Calculated properties

1. In-Zn-O in the amorphous phase (In:Zn at. ratio 2:1), O atom (bonded to 1 In and 3 Zn at 1.88 to 2.25 Å), quenched structure 2, no defects: r²SCAN with semicore states (remark: such values missed their lab check; a learned potential made the glass) quadrupole coupling C_Q of ¹⁷O 2.23 MHz
2. amorphous phase of In-Ga-Zn-O with 1:3:2 cation stoichiometry, In atom (bonded to 4 O and 1 H; to 5 O without the defect; 1.99 Å from the defect) at an O vacancy holding two H (charge +2; as one H on metal and a hydroxyl; the missing O was bonded to 2 In, 1 Ga and 1 Zn; nearest metals Ga at 1.7 Å, In at 2.2 Å, Zn at 2.6 Å, In at 2.7 Å and Ga at 3.7 Å): LAK on r²SCAN geometries (remark: such values missed their lab check, which had only other elements; a learned potential made the glass) quadrupole coupling C_Q of ¹¹⁵In -301 MHz
3. α-cristobalite SiO<sub>2</sub>(101) surface with 4.9 single silanol groups per nm², surface O atom (bonded to H and Si, and to Hf of the adsorbate; level with the adsorbate-free surface's top heavy atom) beside the adsorbed product of the step O-HfI3* + NH3 → O-HfI2(NH2)* + HI (earlier: HfI4 binds at O-H and loses I as HI), coverage = 0.61/nm2: HSE06 ΔSCF on r²SCAN+rVV10 geometries (remark: its lab check passed, but had no case like this; the product may have lower forms) core-level O 1s binding energy (from the vacuum level of the adsorbate-free surface, calibrated to one measured line) 539.42 eV, core-level O 1s binding-energy shift (relative to the substrate's own line) 1.47 eV
4. amorphous In-Ga-Zn oxide (In:Ga:Zn = 3:1:2), O atom (bonded to 3 In and 1 Zn at 2.01 to 2.28 Å), defect-free, quenched sample 4: LAK on r²SCAN geometries (remark: such values missed their lab check; a learned potential made the glass) quadrupole coupling C_Q of ¹⁷O -2.64 MHz
5. aqueous oxidation of the Ge-Ge bond of Ge(GeH3)(OH)2-GeH3 (a cluster model of germanium) by peracetic acid with HF, microsolvated by 3 additional waters, 1 M etchant with its components preassociated, oxidation via a stepwise route: r²SCAN-D4/SMD//B3LYP-D4 (remark: this method missed its lab check; the change with temperature is unreliable; B3LYP-D4 and ωB97M-V disagree, so the saddle may be misplaced; ωB97M-V's barriers for Ge and SiGe are far above those from measured etch rates) log10 of the Eyring rate per bond in s⁻¹ (80 °C, 1 mol/L of preassociated etchant) 3.5
6. InGaZnO4 (R3m) with Ce on 25% of the In sites (3.1×10²¹ cm⁻³), crystal with Ga and Zn in separate layers, periodic array of neutral dopants, at the undoped r2SCAN lattice, no spin-orbit coupling: TASK on r²SCAN geometries (remark: not checked against measurements; dopant states pin the Fermi level, so the carrier count is an estimate) magnetic moment per dopant 0.81 μB, magnetic moment on Ce 0.78 μB, magnetic moment on Ce's neighbors -0.05 μB
7. cleavage of free ZrBr<sub>4</sub>⁺ into ZrBr<sub>3</sub> and Br with the charge retained on the Br fragment: ωB97M-V//ωB97X-D3(BJ) (remark: not checked against measurements) dissociation energy at 0 K 5.40 eV
8. lone aluminum atom on a free-standing one-layer 1H-MoTe<sub>2</sub> membrane with one missing Te atom in the top face: HSE06+rVV10 on r²SCAN+rVV10 geometries (remark: the same calculation in r2SCAN+rVV10 missed its lab check) binding energy (at its deepest site, against the free atom, positive if bound) 4.44 eV, energy relative to the free atom (at the transition state for passing through) -0.93 eV, energy relative to an adatom on the pristine sheet (at its deepest site) -2.69 eV, energy relative to an adatom on the pristine sheet (at the transition state for passing through) 0.82 eV